Simulation summary

When BuSH adsorbed on bare TiN(100) (molecular adsorption, coverage 0.86 nm⁻²) is calculated with r2SCAN+rVV10, the closest bonding distance of adsorbate S to surface Ti is 2.69 Å and the largest S-C bond length change upon adsorption is 0.011 Å.

We ran r2SCAN+rVV10 on HexSH adsorbed on hydroxylated anatase TiO2(001), with 4.7 terminal OH per nm² (coverage 0.78 per nm², intact) (remark: the real surface's reconstruction is left out) and found that its closest bonding distance of adsorbate S to surface Ti is 2.74 Å.